{"compound": "PtPdTe2Se2", "space_group": "No. 10", "system": "(1+1) SL", "method": "rVV10", "DOS within ~0.4 eV of E_F [states/eV per atom]": 0.413}
{"compound": "HfZrC2", "space_group": "P-6m2", "method": "PBE", "DOS within ~0.4 eV of E_F [states/eV per atom]": 0.171}
{"compound": "GeBi2SeTe3", "system": "2D sheet, parallel-stacked bilayer, Te on top of Se", "method": "rev-vdW-DF2", "computed band-gap energy [eV]": 0.00}
{"compound": "Mn2Ni2SeSTe2", "space_group": "P3m1", "system": "2 + 2 superlattice", "method": "SevenNet-l3i5 (machine-learned potential)", "V/N [Å³/atom]": 19.3}